First-principles data

r2SCAN gives Ta3TiSi8 (C222) (+2.4% uniaxial strain along [010], other dimensions held) a mean distance to the nearest neighbour of 2.570 Å, a shortest distance from Si to its first shell of neighbours of 2.498 Å and a longest distance from Si to its first shell of neighbours of 3.266 Å.